DFT results

formula	space group	case	functional	remark	result	lab value
ordered zinc-blende Si<sub>0.5</sub>Ge<sub>0.5</sub>	F-43m	Zn<sub>i</sub> diffusion, charge state +2	HSE	-	E<sub>m</sub> (3D) 0.39 eV	-
AlAs	-	N migration by the interstitial mechanism, zinc-blende, charge -1	HSE	-	E<sub>m</sub> (3D) 1.70 eV	-
fcc gold	Fm-3m	migration of the Mg<sub>Au</sub>–V<sub>Au</sub> pair	r²SCAN	-	E<sub>m</sub> (3D) 0.50 eV; maximum saddle-point energy of jumps in which the solute moves 0.50 eV; diffusion activation energy Q 0.91 eV; E<sub>f</sub>^vac 0.46 eV; solute-vacancy binding energy (positive = attractive) 0.05 eV	-
InGaAs2	-	Mg migration by the interstitial mechanism, ordered zinc-blende, charge +2	HSE	-	energy barrier for diffusion within the (0 0 1) plane 0.88 eV	-
zinc-blende boron arsenide	-	He<sub>i</sub> diffusion, charge state 0	RPA+ on HSE06's orbitals	this method missed its lab check	E<sub>m</sub> (3D) 1.28 eV	-
Ba<sub>2</sub>Nb<sub>2</sub>O<sub>7</sub>	Cmc2<sub>1</sub>	barium diffusion via vacancies, ion charge: 2, path: the easiest	r2SCAN on a learned potential's paths	-	activation energy for migration 1.78 eV	-
tetragonal strontium titanate	-	Cr<sub>i</sub> diffusion, charge state +2, unpaired electrons: 4	HSE	The search reached its limit of time before it had tried every likely hop, so a lower path is likelier than usual; The lowest form's or the saddle's largest moves, in the smaller cell and then in HSE06, add up to over 0.8 Å, so HSE06's value is less sure; In earlier runs, with structures that HSE06 relaxed itself, its barrier was 2.00 eV, so r2SCAN's may not suit this or the later methods; this method missed its lab check	E<sub>m</sub> (3D) 1.87 eV	-
hcp titanium	P6<sub>3</sub>/mmc	migration of the Ni<sub>Ti</sub>–V<sub>Ti</sub> pair	r²SCAN	-	migration energy barrier E<sub>m</sub> parallel to the (0 0 1) plane 0.83 eV; maximum saddle-point energy of jumps in which the solute moves 0.83 eV; upper bound on the 3D migration barrier 0.94 eV; diffusion activation energy Q 3.09 eV; E<sub>f</sub>^vac 2.34 eV; solute-vacancy binding energy (positive = attractive) 0.09 eV	Ti (β, Im-3m): activation energy of diffusion = 29.6 kcal/mol, or 1.28 eV (for Ni)
Si2N2O	Cmc21	Al migration by the interstitial mechanism, orthorhombic, charge +1	HSE	-	migration barrier E<sub>m</sub> in the [0 0 1] direction 0.57 eV	-
InP	-	Li migration by the interstitial mechanism, zinc-blende, charge +1	r²SCAN	-	E<sub>m</sub> (3D) 0.62 eV	-
M'-lutetium tantalate	P2/c	lutetium diffusion via vacancies, ion charge: 3, path: the easiest	r2SCAN on a learned potential's paths	-	activation energy for migration 2.59 eV	-
barium tetratitanate (BaTi<sub>4</sub>O<sub>9</sub>)	Pmmn	barium diffusion via vacancies, ion charge: 2, path: the easiest	HSE06 on a learned potential's paths	-	activation energy for migration 1.28 eV	-
zinc-blende boron nitride	-	Ni<sub>i</sub> diffusion, charge state 0	RPA+ on r2SCAN's orbitals	this method missed its lab check	E<sub>m</sub> (3D) 1.30 eV	-
fluorite-type calcium fluoride	Fm-3m	migration of the In<sub>Ca</sub>–V<sub>Ca</sub> pair, charge state -1	r²SCAN	-	E<sub>m</sub> (3D) 2.41 eV; maximum saddle-point energy of jumps in which the solute moves 2.41 eV	-
ZrO2	-	Si migration by the vacancy mechanism, monoclinic, on Zr's site, paired with a vacancy of Zr, charge -4	r²SCAN	this method missed its lab check	energy barrier for diffusion within the (0 1 -1) plane 4.53 eV	-
zinc-blende gallium phosphide	-	B<sub>i</sub> diffusion, charge state +1	RPA+ on r2SCAN's orbitals	-	E<sub>m</sub> (3D) 0.82 eV	-
rock-salt magnesium oxide	-	S<sub>i</sub> diffusion, charge state +2	r²SCAN	this method missed its lab check	energy barrier for diffusion within the (1 1 1) plane 0.33 eV	-
ordered ferroelectric Hf<sub>0.5</sub>Zr<sub>0.5</sub>O<sub>2</sub>	Pc	In<sub>i</sub> diffusion, charge state +3	r²SCAN	r2SCAN's barrier changed by +0.40 eV from the smaller supercell to the larger, so it may not be converged in the cell's size	migration barrier E<sub>m</sub> in the [1 0 0] direction 2.20 eV; upper-bound estimate of the (0 1 0) in-plane migration energy barrier 2.41 eV; upper bound on the 3D migration barrier 2.80 eV	-
Al2O3	R-3c	Hf migration by the interstitial mechanism, corundum, charge +4	r²SCAN	1 of the search's elastic bands or relaxations gave no result, which could hide a lower path	E<sub>m</sub> (3D) 4.30 eV	-
ordered crystalline IGZO	P2/m	N<sub>i</sub> diffusion, charge state +3	r²SCAN	-	migration barrier E<sub>m</sub> in the [0 1 0] direction 0.98 eV; upper-bound estimate of the (0 0 1) in-plane migration energy barrier 1.35 eV; upper bound on the 3D migration barrier 1.95 eV	-
rhombohedral lithium tantalate	R3c	Ag<sub>i</sub> diffusion, charge state +2, unpaired electrons: 1	r²SCAN	-	migration energy barrier E<sub>m</sub> parallel to the (0 0 1) plane 1.62 eV; upper bound on the 3D migration barrier 2.14 eV	-
Ge<sub>2</sub>LaRh<sub>2</sub>	I4/mmm	Ge<sub>i</sub> diffusion, path: the easiest	r2SCAN on a learned potential's paths	-	activation energy for migration 0.40 eV	-
rutile titanium dioxide	-	Br<sub>i</sub> diffusion, charge state +1	RPA+ on r2SCAN's orbitals	this method missed its lab check	E<sub>m</sub> (3D) 0.88 eV	-
cubic lanthanum oxide	-	oxygen diffusion via vacancies, ion charge: -2, path: the easiest	HSE06 on a learned potential's paths	-	activation energy for migration 0.75 eV	-
rutile tin dioxide	-	interstitial vanadium diffusion, charge state +4, unpaired electrons: 1	RPA+ on HSE06's orbitals	this method missed its lab check	activation energy for migration along [0 0 1] 0.70 eV	-
α-quartz germanium dioxide	-	K<sub>i</sub> diffusion, charge state +1	RPA+ on r2SCAN's orbitals	this method missed its lab check	activation energy for migration along [0 0 1] 0.25 eV	-
B<sub>2</sub>Mg<sub>2</sub>NiRh<sub>5</sub>	P4/mbm	boron diffusion via vacancies, path: the easiest	r2SCAN on a learned potential's paths	-	activation energy for migration 2.29 eV	-
zinc-blende boron phosphide	F-43m	boron diffusion via vacancies, ion charge: 3, path: the easiest	r2SCAN on a learned potential's paths	-	activation energy for migration 3.66 eV	-
zinc-blende ZnSe	-	migration of the Cl<sub>Se</sub>–V<sub>Se</sub> pair, charge state +1	HSE	this method missed its lab check	E<sub>m</sub> (3D) 2.29 eV	-
bulk 2H-molybdenum disulfide	P6<sub>3</sub>/mmc	Ar<sub>i</sub> diffusion, charge state 0	HSE	r2SCAN's barrier changed by -0.35 eV from the smaller supercell to the larger, so it may not be converged in the cell's size	migration energy barrier E<sub>m</sub> parallel to the (0 0 1) plane 1.41 eV	-
corundum-type Mg4Ta2O9	P-3c1	O migration by the vacancy mechanism, charge: -2, path: the easiest	HSE06 on a learned potential's paths	-	activation energy for migration 1.30 eV	-
B<sub>2</sub>BaRh<sub>2</sub>	I4/mmm	B<sub>i</sub> diffusion, path: the easiest	r2SCAN on a learned potential's paths	-	activation energy for migration 1.95 eV	-